methylated a-SiO2 (SiOCH model) with 2.8 Si-CH3 and 1.4 OH per nm², bis(ethylcyclopentadienyl)ruthenium adsorbed on a full inhibitor layer of pivalic acid (bound by tBuCOOH + OH* → C5H9O2* + H2O; 0.7 per nm²), in-plane cell area 1.45 nm², pressure of the gas 10 Pa
functional: transition-state theory on HSE06-D3(BJ)//r2SCAN+rVV10
remark: not checked against measurements; one patch of a glass that a learned potential made; the slab may have a lower form; with estimated vibrations
log10 of the equilibrium fractional coverage by the intact molecule, ignoring reactions (250 °C): -7.1